Computed values

harmonic transition-state theory on optB88-vdW//rev-vdW-DF2 gives the reaction CHCHO* → C2H2* + O* on Ru(0001) (remark: the same calculation in rev-vdW-DF2 missed its lab check on barriers) a log10 of the forward rate constant in s⁻¹ at 200 °C of 2.2, a log10 of the forward rate constant in s⁻¹ at 300 °C of 4.0, a log10 of the forward rate constant in s⁻¹ at 400 °C of 5.3 and a base-10 logarithm of the per-site reverse rate constant in s⁻¹ at 300 °C and unit coverages of -4.8.